Calculated properties

Calculations on YScZn [P63/mmc] with DFT-r2SCAN yield a mean atoms-in-molecules (AIM) charge on Y of 1.31 e, a mean atoms-in-molecules (AIM) charge on Sc of 1.06 e and a mean atoms-in-molecules (AIM) charge on Zn of -2.37 e. With DFT-r2SCAN, we obtain for CaCr2Se4 [P2/m] a b-axis electron effective mass of 0.42 m_0, an electron effective mass along an axis tilted 8 degrees from [101] of 0.57 m_0 and an electron effective mass along an axis tilted 3 degrees from [10−1] of 1.4 m_0. With DFT-r2SCAN, we obtain for MgRh2Si [P4/mmm] a 4d-projected electron count per Rh site in the occupied bands of 8.6, an EF-referenced center of mass of the occupied Rh 4d partial DOS of -3.24 eV, a 3p-projected electron count per Si site in the occupied bands of 2.7 and an EF-referenced center of mass of the occupied Si 3p partial DOS of -5.21 eV. With DFT-r2SCAN, we obtain for Am(HF)(BF4)2F [P21/m] a distance to the convex hull of 0.0 meV atom⁻¹, a cohesive energy per atom of 4.99 eV per atom, a crystallographic density Dx of 4.46 g/cm³ and a formation energy E_f calculated with spin–orbit coupling (SOC) of -3.155 eV per atom.